{"formula": "the gas-phase abstraction MoO2I2 + CH3 → MoO2I + CH3I", "xc": "transition-state theory with Eckart tunneling on PBE0-D3(BJ)//ωB97X-D3(BJ)", "remark": "not checked against measurements; part of the path wasn't followed, so the barrier may be higher", "log₁₀ of the rate coefficient in cm³ molecule⁻¹ s⁻¹ at 100 °C in the high-pressure limit": -15.1, "log₁₀ of the rate coefficient in cm³ molecule⁻¹ s⁻¹ at 200 °C in the high-pressure limit": -13.9, "log₁₀ of the rate coefficient in cm³ molecule⁻¹ s⁻¹ at 300 °C in the high-pressure limit": -13.5, "log₁₀ of the rate coefficient in cm³ molecule⁻¹ s⁻¹ at 400 °C in the high-pressure limit": -13.3}
{"formula": "methyl-terminated amorphous SiO2 with residual OH (2.8 Si-CH3 and 1.4 OH per nm²), a model of SiOCH", "case": "GeCl4 adsorbed, 1.45 nm² cell", "xc": "transition-state theory on HSE06-D3(BJ)//r2SCAN+rVV10", "remark": "not checked against measurements; one patch of a glass that a learned potential made; the slab may have a lower form", "Arrhenius parameter Ea of molecular desorption at 250 °C [eV]": 0.49, "log10[k_des,mol (s⁻¹)] at 150 °C": 9.9, "log10[k_des,mol (s⁻¹)] at 250 °C": 11.1, "log10[k_des,mol (s⁻¹)] at 350 °C": 11.8, "log10[k_des,mol (s⁻¹)] at 450 °C": 12.3}
{"formula": "amorphous Al2O3 surface bearing 7.2 OH groups per nm²", "case": "Hf(NO3)4 adsorbed, 1.11 nm² cell", "xc": "r2SCAN+rVV10", "remark": "not checked against measurements; includes a surface proton's move; one patch of a glass that a learned potential made; the slab has a lower form", "molecular adsorption energy (negative if bound) [eV]": -2.38}
{"formula": "interstitial O near a-SiO2 on a-InGaZnO4, model 2", "case": "1.1 Å into the amorphous InGaZnO4 from interface 2, bonded to 2 In + 1 Zn at charge +2, bonded to 2 In + 1 Zn at charge -2", "xc": "HISS", "remark": "one site in one model; shallow levels aren't counted; the defect moves or rebonds away from this site", "lowest-formation-energy charge state with the Fermi level at the valence band edge of amorphous InGaZnO4 [e]": 2, "stable charge state with the Fermi level at the conduction band minimum of a-InGaZnO4 [e]": -2}